Calculated properties

Cobalt-site arsenic (As_Co) in γ′-TaCo₃ (site fraction 1/24) was studied in PBEsol, where its substitution energy E_sub equals -0.13 eV. Sc substituting for Zr in Zr2AgS4 (I41/amd) (1 in 8) was studied in mBEEF (remark: doubtful: it includes the strain energy of another functional's geometry), where its substitution energy E_sub equals -1.09 eV. Tin-site arsenic (As_Sn) (site 2 of 2) in tetragonal ordered Sn₀.₂₅Si₀.₇₅ (P4̄m2) (site fraction 1/6) was studied in PBEsol, where its substitution energy E_sub equals 0.07 eV. Selenium-site bismuth (Bi_Se) in a sheet of ScSbSeTe₂ (site fraction 1/4) was studied in HSE06 (remark: doubtful: it includes the strain energy of another functional's geometry), where its substitution energy E_sub equals 2.91 eV. Within HSE06, Ba substituting for Rb in RbCuC2 (P42/mmc) (1 in 8) (remark: doubtful: it includes the strain energy of another functional's geometry) is found to have a substitution energy E_sub of -0.39 eV. Within HSE06, indium-site tin (Sn_In) in hexagonal MgHf₄InC₂ (P6̄m2) (site fraction 1/4) is found to have a substitution energy E_sub of -0.32 eV. Indium-site tin (Sn_In) (site 1 of 3) in hexagonal Pt₃In₂ (P6₃/mmc) (site fraction 1/16) was studied in r2SCAN+rVV10, where its substitution energy E_sub equals 0.19 eV. Within PET-MAD-S 1.6 (machine-learned potential), sodium-site mercury (Hg_Na) in tetragonal NaTlO₂ (I4₁/amd) (site fraction 1/8) is found to have a substitution energy E_sub of 2.69 eV.